DFT results

Crystal, Space group, Functional, Average volume per atom [Å³ per atom]
monoclinic iridium diphosphide (IrP2), "P21/c, #14", DFT (r2SCAN), 15.3